Calculated properties

the reaction CH3NHCH2* → CH3NHCH* + H* on Ru(10-11) by harmonic transition-state theory on rev-vdW-DF2 (remark: this method missed its lab check on barriers) → log10 k_fwd (s⁻¹) at 200 °C 10.4, log10 k_fwd (s⁻¹) at 300 °C 10.9, log10 k_fwd (s⁻¹) at 400 °C 11.3, log10 of the backward rate constant in site⁻¹ s⁻¹ at 300 °C and unit coverages 7.0
AlH2(a) → AlH(a) + H(a) on the Mo(110) facet by harmonic transition-state theory on RPBE//rev-vdW-DF2 (remark: no saddle, as the path falls straight to the products) → log10 k_fwd (s⁻¹) at 200 °C 13.0, log10 k_fwd (s⁻¹) at 300 °C 13.0, log10 k_fwd (s⁻¹) at 400 °C 12.9, log10 of the backward rate constant in site⁻¹ s⁻¹ at 300 °C and unit coverages 12.5
cleavage of fluorine from surface-bound SiH2F, with SiH2 and F both staying adsorbed, on tetragonal MoSi2(112) terminated by silicon by harmonic transition-state theory on optB88-vdW//rev-vdW-DF2 (remark: the same calculation in rev-vdW-DF2 missed its lab check on barriers) → log10 k_fwd (s⁻¹) at 200 °C 4.1, log10 k_fwd (s⁻¹) at 300 °C 5.5, log10 k_fwd (s⁻¹) at 400 °C 6.5, log10 of the backward rate constant in site⁻¹ s⁻¹ at 300 °C and unit coverages 2.5
elementary step CpH* → (Cp)* + H* over Rh(111) by harmonic transition-state theory on r²SCAN+rVV10//rev-vdW-DF2 (remark: the same calculation in rev-vdW-DF2 missed its lab check on barriers; the slab's lower magnetic state isn't used) → log10 k_fwd (s⁻¹) at 200 °C 11.7, log10 k_fwd (s⁻¹) at 300 °C 12.0, log10 k_fwd (s⁻¹) at 400 °C 12.2, log10 of the backward rate constant in site⁻¹ s⁻¹ at 300 °C and unit coverages 4.6, base-10 logarithm of the reactive sticking coefficient at 300 °C 0.0
H atom transfer from adsorbed CH3CH2C to the Si-terminated NiSi2(111) surface, leaving CH3CHC* by harmonic transition-state theory on rev-vdW-DF2 (remark: this method missed its lab check on barriers) → log10 k_fwd (s⁻¹) at 200 °C 5.9, log10 k_fwd (s⁻¹) at 300 °C 7.2, log10 k_fwd (s⁻¹) at 400 °C 8.1, log10 of the backward rate constant in site⁻¹ s⁻¹ at 300 °C and unit coverages 6.0
NiSi(010) surface step CHNH2(ad) → CHNH(ad) + H(ad) (Ni/Si-terminated, cell edges b < a < c) by harmonic transition-state theory on RPBE//rev-vdW-DF2 → log10 k_fwd (s⁻¹) at 200 °C 5.1, log10 k_fwd (s⁻¹) at 300 °C 6.5, log10 k_fwd (s⁻¹) at 400 °C 7.5, log10 of the backward rate constant in site⁻¹ s⁻¹ at 300 °C and unit coverages 3.9
AlHF(a) → AlF(a) + H(a) on the Ir(111) facet by harmonic transition-state theory on optB88-vdW//rev-vdW-DF2 (remark: the same calculation in rev-vdW-DF2 missed its lab check on barriers; a bond is so stretched that an adsorbate may be little more than its pieces; no saddle was found on the path) → log10 k_fwd (s⁻¹) at 200 °C 11.6, log10 k_fwd (s⁻¹) at 300 °C 12.0, log10 k_fwd (s⁻¹) at 400 °C 12.3
the reaction H2* → 2 H* on Si-terminated TaSi2(10-12) by harmonic transition-state theory on rev-vdW-DF2 (remark: this method missed its lab check on barriers; DFT didn't follow the whole path) → log10 k_fwd (s⁻¹) at 200 °C 3.8, log10 k_fwd (s⁻¹) at 300 °C 4.9, log10 k_fwd (s⁻¹) at 400 °C 5.6, log10 of the backward rate constant in site⁻¹ s⁻¹ at 300 °C and unit coverages 2.8, base-10 logarithm of the reactive sticking coefficient at 300 °C -6.3
dissociation of adsorbed CH2NH2 into adsorbed CHNH2 and H on Si/Ti-terminated C54 TiSi2(131) (a < b < c setting) by harmonic transition-state theory on RPBE//rev-vdW-DF2 → log10 k_fwd (s⁻¹) at 200 °C 3.5, log10 k_fwd (s⁻¹) at 300 °C 5.1, log10 k_fwd (s⁻¹) at 400 °C 6.3, log10 of the backward rate constant in site⁻¹ s⁻¹ at 300 °C and unit coverages 6.9
the reaction AlCpCl* → Al(Cp)* + Cl* on Al/Ir-terminated IrAl(110) by harmonic transition-state theory on rev-vdW-DF2 (remark: this method missed its lab check on barriers) → log10 k_fwd (s⁻¹) at 200 °C 1.6, log10 k_fwd (s⁻¹) at 300 °C 3.9, log10 k_fwd (s⁻¹) at 400 °C 5.5, log10 of the backward rate constant in site⁻¹ s⁻¹ at 300 °C and unit coverages 9.1
decomposition of adsorbed CHCHC to adsorbed C2H2 and adsorbed atomic carbon over the Mo/N-terminated (001) surface of β-Mo2N by harmonic transition-state theory on r²SCAN+rVV10//rev-vdW-DF2 (remark: the same calculation in rev-vdW-DF2 missed its lab check on barriers; the surface itself rearranges) → log10 k_fwd (s⁻¹) at 200 °C 7.6, log10 k_fwd (s⁻¹) at 300 °C 8.5, log10 k_fwd (s⁻¹) at 400 °C 9.1, log10 of the backward rate constant in site⁻¹ s⁻¹ at 300 °C and unit coverages -1.6
reaction CuO(dmap)* → CuO* + dmap* on Cu(111), dmap: 1-dimethylamino-2-propoxide by harmonic transition-state theory on rev-vdW-DF2 (remark: this method missed its lab check on barriers) → log10 k_fwd (s⁻¹) at 200 °C 3.8, log10 k_fwd (s⁻¹) at 300 °C 5.4, log10 k_fwd (s⁻¹) at 400 °C 6.6, log10 of the backward rate constant in site⁻¹ s⁻¹ at 300 °C and unit coverages 10.4
CoHCl(ads) → CoCl(ads) + H(ads) on CoAl(110) with mixed Al/Co termination by harmonic transition-state theory on rev-vdW-DF2 (remark: this method missed its lab check on barriers; the program warned about an electronic state) → log10 k_fwd (s⁻¹) at 200 °C 12.9, log10 k_fwd (s⁻¹) at 300 °C 12.9, log10 k_fwd (s⁻¹) at 400 °C 13.0, log10 of the backward rate constant in site⁻¹ s⁻¹ at 300 °C and unit coverages 10.1
reaction of adsorbed NH2 with adsorbed O to form adsorbed NH and OH on silicon-terminated RhSi(011) (MnP-type structure with b < a < c) by harmonic transition-state theory on r²SCAN+rVV10//rev-vdW-DF2 (remark: the same calculation in rev-vdW-DF2 missed its lab check on barriers) → 200 °C forward rate constant per site at unit coverages, log10(k/s⁻¹) 11.0, 300 °C forward rate constant per site at unit coverages, log10(k/s⁻¹) 11.4, 400 °C forward rate constant per site at unit coverages, log10(k/s⁻¹) 11.6, log10 of the backward rate constant in site⁻¹ s⁻¹ at 300 °C and unit coverages 13.1
H atom transfer from adsorbed CoH(PF3)3 to the Si-terminated CoSi2(111) surface, leaving Co(PF3)3* by harmonic transition-state theory on r²SCAN+rVV10//rev-vdW-DF2 (remark: the same calculation in rev-vdW-DF2 missed its lab check on barriers) → log10 k_fwd (s⁻¹) at 200 °C 9.7, log10 k_fwd (s⁻¹) at 300 °C 10.2, log10 k_fwd (s⁻¹) at 400 °C 10.6, log10 of the backward rate constant in site⁻¹ s⁻¹ at 300 °C and unit coverages 8.4
decomposition SiClCH2CHCH2* → SiCH2CHCH2* + Cl* over Ni-terminated δ-Ni2Si(100), indexed with b < a < c by harmonic transition-state theory on RPBE//rev-vdW-DF2 → log10 k_fwd (s⁻¹) at 200 °C 9.0, log10 k_fwd (s⁻¹) at 300 °C 9.7, log10 k_fwd (s⁻¹) at 400 °C 10.1, log10 of the backward rate constant in site⁻¹ s⁻¹ at 300 °C and unit coverages 7.7